Simulation summary

Compound  Space group  System  Method  Remark  Result
Y2SnTe  P4/mmm  -  r2SCAN+rVV10  -  magnetization M 0.00 Bohr magnetons per atom
HfSi31  I-43m, cubic  (211) surface plane  r2SCAN  may be polar  surface formation energy 1.45 J m-2
Zr2ON2  C2/m  -  r2SCAN  -  magnetization M 0.00 Bohr magnetons per atom
YTa3O9  Pmc2_1, orthorhombic  -  r2SCAN  -  magnetization M 0.00 Bohr magnetons per atom
Sc2Au  Pnma, orthorhombic  (201) surface plane  r2SCAN  -  workfunction 3.34 eV
wolframite-type scandium tantalate  P2/c, monoclinic  -  r2SCAN  -  ρ_calc 6.89 g cm⁻³; energy above the lowest-energy combination of other phases -72 meV/atom; E_coh 7.35 eV atom⁻¹
LaOs2B2  Fddd, orthorhombic  (101) surface plane  r2SCAN+rVV10  -  workfunction 3.88 eV
Mg26CrO27  I4/mmm  -  r2SCAN  -  V/N 9.3 Å³/atom